Computed values

compound	system	theory	remark	mean length of the bonds involved in the stretch [Å]
alpha-cristobalite SiO2 (101) surface carrying 4.9 × 10¹⁴ single silanols/cm²	band of the Si-O stretch of O bonded to Hf and Si (mixed with the Hf-O stretch of O bonded to Hf and Si; one mode per cell) at the reacting site after the step O-SiMe3* + HfCl4 → O-HfCl3* + SiMe3Cl (earlier: SiMe3(NMe2) binds at O-H and loses NMe2 as HNMe2), simulation cell of 1.6 nm²	DFT-PBEsol	the product may have lower forms	1.629